DFT results

- 4H-SiC, Fe$_{\mathrm{i}}$ center, 4H polytype, charge 0, spin 1, about C3v symmetry, nucleus: C with 1 Fe at 1.83 Å and 4 Si at 1.84 to 2.05 Å, 1.83 Å from the atom with the most spin: PBEsol on HSE06 geometries carbon-13 contact hyperfine coupling -0.13 MHz, ¹³C anisotropic hyperfine parameter b (A∥ = a + 2b) -6.00 MHz, integrated spin magnetization in the atom's Voronoi volume 0.313 electrons